According to r2SCAN, the (010) surface of Ta2O5 in Cmmm (19.7 Å film) (remark: doubtful: it includes the strain energy of another functional's geometry) has a surface energy of 0.84 J/m².

Experimentally, MoO3 (Pnma) has a Debye temperature of 340 K (calorimetric, specific heat). At the CHGNet 0.3.0 (machine-learned potential) level, tetragonal MoO3 in P4/nmm shows an elastic constant C44 of 24.62 GPa, a highest zone-centre vibration of the computed cell of 902.6 cm⁻¹, a Poisson's ratio (Hill average) of 0.283, a longitudinal speed of sound in a polycrystal of 6.330 km/s, a transverse speed of sound in a polycrystal of 3.480 km/s and an elastic Debye temperature of 468.5 K.

According to PBEsol, a two-dimensional crystal of MgSn2Ge3O6 (remark: doubtful) has an electron affinity of 2.78 eV.

At the LDA level, neutral interstitial H (H_i) in monoclinic NaHS in P2_1/m (supercell of 36 atoms) shows a net spin moment of the cell of 0.999 μB and a largest spin moment on one atom of 0.231 μB.

Experimentally, GaSe (phase not stated) has an electron affinity of 3.35 eV. At the PBE+D3(BJ) level, a two-dimensional crystal of β-GaSe (1-layer) shows an electron affinity of 3.80 eV.

At the PBEsol level, In substituting for Ge (site 9 of 9) in Ge3Si in Cm (1 in 27) (remark: doubtful) shows a substitution energy of 0.59 eV.

At the LDA level, a two-dimensional crystal of Bi4S3Te3 shows an electron affinity of 5.19 eV.

According to PET-OMat-S (machine-learned potential), the (110) surface of tetragonal WMo3 in P4/mmm (film thickness 4.4 Å) has a surface energy of 2.75 J/m².

According to PET-MAD-S 1.6 (machine-learned potential), monoclinic Mg3Zn2CdS3Se3 in Cm has a volume of 23.7 Å³ per atom.

According to MEAM (force field), the (11-20) surface of FePd in R-3m (9.5 Å film) has a surface energy of 2.02 J/m².

According to PET-OMAD-S (machine-learned potential), SnPtSe4 in P2/m (remark: doubtful: it includes the strain energy of another functional's geometry) has a formation energy of -0.39 eV per atom.

At the r2SCAN+rVV10 level, tetragonal MnCr2O4 in I4_1md shows a largest spin moment on one atom of 4.366 μB.

According to PBE0@PBE, the (11-20) surface of trigonal Zn2PI in P3m1 (film thickness 6.0 Å) has a calculated band gap of 3.59 eV.

According to RPBE, the (11-20) surface of rhombohedral RhPt in R-3m (film thickness 8.2 Å) has a density of states within about 0.2 eV of the Fermi level of 1.798 states/eV per atom.

According to r2SCAN+rVV10, a two-dimensional crystal of monoclinic VCrP2Se8 in C2 (1-layer) has a calculated band gap of 0.25 eV.

According to PBE, the (010) surface of orthorhombic In2GaPSb2 in Imm2 (film thickness 6.7 Å) has a surface energy of 0.45 J/m².